Simulation summary

With r2SCAN on r2SCAN+rVV10 geometries, we obtain for a surface O atom (bonded to Si, and to In of the adsorbate; 0.4 Å below the adsorbate-free surface's top heavy atom; one of 2 alike) beside the adsorbed product of the step O-H* + O-InMe2* → (O)2InMe* + CH4 (earlier: InMe3 binds at O-H and loses Me as CH4) on amorphous SiO2 surface with OH at an areal density of 4.1 nm⁻² (adsorption density 0.69 nm⁻²) (remark: one small patch, and a learned potential made the glass; the surface is metastable, as it has a lower form; the product may have lower forms) a Bader charge of O (ground state) of -1.46 e, a Bader charge of O (with the core hole, counting its charge) of -0.83 e and a range of the initial-state O 1s shifts over the like atoms (highest less lowest) of 0.15 eV.
Calculations on an O atom (in C5HF6O2; bonded to C, and to Hf of the surface; one of 2 alike) of reacted hexafluoroacetylacetone (enol) (split into C5HF6O2 (on Hf) and H (on O)) on bare m-HfO2(-111) surface (adsorption density 0.76 nm⁻²) with r2SCAN on r2SCAN+rVV10 geometries (remark: other products may be lower; less sure, as electrons probably drifted into a level that the hole pulls down) yield a Bader charge of O (with the core hole, counting its charge) of -0.73 e and an adsorbate's gain of Bader electrons with the core hole (which overstates the charge transfer) of 0.20.
With r2SCAN on r2SCAN+rVV10 geometries, we obtain for an O atom (bonded to W) of intact adsorbed WOCl4 on amorphous Al2O3 surface with OH at an areal density of 7.2 nm⁻² (adsorption density 0.90 nm⁻²) (remark: one small patch, and a learned potential made the glass; the surface is metastable, as it has a lower form; a bond of the surface opens) a Bader charge of O (ground state) of -0.73 e.